{"compound": "Heusler Co2MnGa", "system": "(110) facet, thickness t = 8.0 Å", "method": "rSCAN", "workfunction [eV]": 4.80}
{"compound": "orthorhombic WIr2Al8", "space_group": "Immm", "system": "(001) facet, thickness t = 5.5 Å", "method": "r2SCAN+SOC", "workfunction [eV]": 4.54}
{"compound": "hexagonal SrPd2Ga", "space_group": "P63/mmc", "system": "(10-10) facet, thickness t = 3.8 Å", "method": "r2SCAN+SOC", "workfunction [eV]": 2.93}
{"compound": "rhombohedral Y2SnN", "space_group": "R-3m", "system": "(11-20) facet, thickness t = 5.2 Å", "method": "LDA", "workfunction [eV]": 2.99}
{"compound": "ZrAu2", "space_group": "I4/mmm", "system": "(100) surface, 8.9 Å film", "method": "BEEF-vdW", "workfunction [eV]": 4.38}
{"compound": "Hf2TaS3Se3", "system": "V substituting for Ta in a sheet, 25% V", "method": "v2-sregTM", "remark": "doubtful", "workfunction [eV]": 5.14}
{"compound": "Zr4GeC2S", "space_group": "P-6m2", "system": "(11-20) surface, 8.4 Å film", "method": "PBEsol", "workfunction [eV]": 3.25}
{"compound": "monoclinic InAlSb2", "space_group": "Cm", "system": "(010) facet, thickness t = 5.6 Å", "method": "PBEsol", "workfunction [eV]": 4.33}
{"compound": "orthorhombic SnSi3C2Ge2", "space_group": "Fmm2", "system": "(110) facet, thickness t = 7.4 Å", "method": "PBEsol", "workfunction [eV]": 4.57}
{"compound": "Mg2PdSn2", "space_group": "I41/amd", "system": "(001) surface, 19.6 Å film", "method": "HSE06", "workfunction [eV]": 4.05}
{"compound": "orthorhombic Al3PAsSb", "space_group": "C2221", "system": "(100) facet, thickness t = 8.7 Å", "method": "LDA", "workfunction [eV]": 4.70}
{"compound": "tetragonal PuRu2Si2", "space_group": "I4/mmm", "system": "(100) facet, thickness t = 4.1 Å", "method": "PBEsol", "workfunction [eV]": 4.48}